r2SCAN+rVV10 gives the reaction Ru(tmm)(CO)3 → Ru(tmm)(CO)2* + CO (Ru(tmm)(CO)3 = tricarbonyl(trimethylenemethane)ruthenium) at a full inhibitor layer of HCOOH (bound by HCOOH + NH2* → CHO2* + NH3; 4.3 per nm²) on amorphous Si3N4 with 4.3 NH2 and 4.3 NH per nm² (1.16 nm² cell) (remark: an unconfirmed saddle; one patch of a glass that a learned potential made; the slab has a lower form) a net Bader charge of the reacting N atom at the TS of -1.93 e, a net Bader charge of the reacting Ru atom at the TS of 0.85 e and a net Bader charge of the reacting C atom at the TS of 1.11 e.